DFT results

| Formula | Case | Method | Remark | Result |
|---|---|---|---|---|
| reaction HfCp(NH)Cl3* → HfCp(NH)Cl2* + Cl* on Hf/N-terminated HfN(100) | - | rev-vdW-DF2 | this method missed its lab check; the saddle has no imaginary mode on a rigid slab | activation barrier relative to the adsorbed reactant 0.59 eV |
| reaction Ir(MeCp)(chd)* → Ir(chd)* + (MeCp)* on Ir(100) | chd: 1,3-cyclohexadiene | RPBE//rev-vdW-DF2 | an adsorbate's ring lies on the surface, and has nearly left its metal | activation barrier relative to the adsorbed reactant 0.43 eV |
| CH2CH2N(CH2)CH2* → CH2CHN(CH2)CH2* + H* on the Al-terminated Ni2Al3(10-11) surface | - | optB88-vdW//rev-vdW-DF2 | the same calculation in rev-vdW-DF2 missed its lab check | activation barrier relative to the adsorbed reactant 1.01 eV |
| CCCHCO(a) → CHCC(a) + CO(a) on the rhodium (100) surface | - | RPBE//rev-vdW-DF2 | - | activation barrier relative to the adsorbed reactant 0.49 eV |
| CH2C(ads) → CHC(ads) + H(ads) on tetragonal MoSi2(110) (Mo/Si termination) | - | RPBE//rev-vdW-DF2 | a much lower path may exist | activation barrier relative to the adsorbed reactant 1.69 eV |
| the reaction Ru(acac)3* → Ru(acac)2* + acac* on Ru(10-15) precovered with 1.2 acac per nm² | 1.69 nm² cell, acac: acetylacetonate | rev-vdW-DF2 | this method missed its lab check on clean surfaces' barriers; the barrier may be far too high, as the path may not begin at the reactant's lowest pose | activation barrier relative to the adsorbed reactant 0.61 eV; transition-state energy referenced to the vapour-phase reactant -3.97 eV; ΔETS relative to the clean surface (gas-phase reference for both) 0.99 eV |
| Al–ligand bond scission in adsorbed Al(N(CH3)2)3F yielding surface-bound Al(N(CH3)2)2F and N(CH3)2 fragments on Al/Ru-terminated RuAl(110) | - | optB88-vdW//rev-vdW-DF2 | the same calculation in rev-vdW-DF2 missed its lab check | activation barrier relative to the adsorbed reactant 0.30 eV |
| CH3NC(CH3)NCH2* → CH3NC(CH3)NCH* + H* on the Al-terminated NiAl(100) surface | - | optB88-vdW//rev-vdW-DF2 | the same calculation in rev-vdW-DF2 missed its lab check | activation barrier relative to the adsorbed reactant 1.03 eV; transition-state energy referenced to the vapour-phase reactant -3.32 eV |
| the reaction Al(Me-amd)Cl* → AlCl* + Me-amd* on Al/Cu-terminated θ-CuAl2(101) | Me-amd: N,N'-dimethylacetamidinate | RPBE//rev-vdW-DF2 | the surface itself rearranges; DFT didn't follow the whole path | activation barrier relative to the adsorbed reactant 0.51 eV |
| the reaction Al(C2H5)Cl* → AlCl* + C2H5* on Al/Cu-terminated η2-CuAl(001) (axes b < c < a) | - | RPBE//rev-vdW-DF2 | - | activation barrier relative to the adsorbed reactant 0.66 eV |
| reaction cyclo[CCCCHCHCH]* → CCHCHCHCC* on Si-terminated tetragonal WSi2(112) precovered with 14.5 Si per nm² | surface cell area 1.24 nm² | RPBE//rev-vdW-DF2 | the surface itself rearranges; the layer rearranges into a lower form than its reference; the search may have missed a lower arrangement of the layer | activation barrier relative to the adsorbed reactant 2.30 eV |
| the reaction Pt(CH3)3(Cp)* → Pt(cyclo[CCHCHCHCH])(CH3)3* + H* on Si-terminated PtSi(011) (axes b < a < c) precovered with 3.8 CH3 per nm² | 1.58 nm² cell | RPBE//rev-vdW-DF2 | the reactant is unbound in this method, so this means little | activation barrier relative to the adsorbed reactant 1.25 eV |